First-principles data

* Mo2TaTi (C2/m, no. 12): PBE average distance between Ta and its 14 nearest neighbours 2.961 Å